monoclinic Sr2LaNbO6 (space group No. 14), hole transport by HSE06+SOC (remark: The holes are so heavy that they may hop rather than move in bands, which the calculation assumes) → maximum S²σ/τ at 600 K 20 ×10¹⁰ W/(m K² s), maximum S²σ/τ at 900 K 21 ×10¹⁰ W/(m K² s)
tetragonal Cd5OS4 (space group No. 119), hole transport by HSE06+SOC → maximum S²σ/τ at 300 K 10 ×10¹⁰ W/(m K² s), maximum S²σ/τ at 600 K 24 ×10¹⁰ W/(m K² s), maximum S²σ/τ at 900 K 43 ×10¹⁰ W/(m K² s)
trigonal LaRhTeO6 (space group No. 163), electron transport by HSE06+SOC → maximum S²σ/τ at 300 K 18 ×10¹⁰ W/(m K² s), maximum S²σ/τ at 600 K 26 ×10¹⁰ W/(m K² s), maximum S²σ/τ at 900 K 27 ×10¹⁰ W/(m K² s)
monoclinic bismuth(III) sulfide (space group No. 12), hole transport by r2SCAN+SOC (remark: The undoped crystal's own electrons and holes change the coefficient by 10 μV/K or more up to 10¹⁹ per cm³ at 600 K and up to 10²⁰ at 900 K, and the second set's often at heavier doping and lower temperature too. Those values, of which some even have their sign reversed, hang on the gap, and on giving electrons and holes the same relaxation time. r2SCAN usually makes a gap too narrow. HSE06 gives these bands a gap of 0.62 eV) → maximum S²σ/τ at 900 K 28 ×10¹⁰ W/(m K² s)
monoclinic Ba2ZrTaS6 (space group No. 14), electron transport by HSE06+SOC → maximum S²σ/τ at 600 K 6.5 ×10¹⁰ W/(m K² s)
hexagonal BABF (space group No. 176), electron transport by r2SCAN+SOC → highest power factor normalised by the relaxation time at 600 K with a Seebeck coefficient of magnitude no less than 100 microvolts per K 13 ×10¹⁰ W/(m K² s)
monoclinic InTe2Se (space group No. 11), electron transport by r2SCAN+SOC (remark: The undoped crystal's own electrons and holes change the coefficient by 10 μV/K or more up to 10²¹ per cm³ at 300 K, up to 10²¹ at 600 K and up to 10²¹ at 900 K, and the second set's often at heavier doping and lower temperature too. Those values, of which some even have their sign reversed, hang on the overlap, and on giving electrons and holes the same relaxation time. r2SCAN can close a real gap) → maximum S²σ/τ at 900 K 0.035 ×10¹⁰ W/(m K² s)
trigonal Sr5Nb4O15 (space group No. 165), hole transport by HSE06+SOC (remark: The holes are so heavy that they may hop rather than move in bands, which the calculation assumes) → maximum S²σ/τ at 300 K 13 ×10¹⁰ W/(m K² s), maximum S²σ/τ at 600 K 15 ×10¹⁰ W/(m K² s), maximum S²σ/τ at 900 K 16 ×10¹⁰ W/(m K² s)
YbGa5 (space group I4/mmm), electrons by r2SCAN+SOC (remark: The undoped crystal's own electrons and holes change the coefficient by 10 μV/K or more up to 10²¹ per cm³ at 300 K, up to 10²¹ at 600 K and up to 10²¹ at 900 K, and the second set's often at heavier doping and lower temperature too. Those values hang on the overlap, and on giving electrons and holes the same relaxation time. r2SCAN can close a real gap) → maximum S²σ/τ at 600 K 34 ×10¹⁰ W/(m K² s), maximum S²σ/τ at 900 K 32 ×10¹⁰ W/(m K² s)
orthorhombic Sr2SnS3F2 (space group No. 62), electron transport by r2SCAN+SOC → maximum S²σ/τ at 300 K 3.5 ×10¹⁰ W/(m K² s), maximum S²σ/τ at 600 K 8.6 ×10¹⁰ W/(m K² s), maximum S²σ/τ at 900 K 13 ×10¹⁰ W/(m K² s)
rhombohedral Ba3Y4O9 (space group No. 155), hole transport by HSE06+SOC (remark: The holes are so heavy that they may hop rather than move in bands, which the calculation assumes) → maximum S²σ/τ at 600 K 12 ×10¹⁰ W/(m K² s)
monoclinic bismuth(III) sulfate (space group No. 15), hole transport by HSE06+SOC → maximum S²σ/τ at 600 K 18 ×10¹⁰ W/(m K² s), maximum S²σ/τ at 900 K 18 ×10¹⁰ W/(m K² s)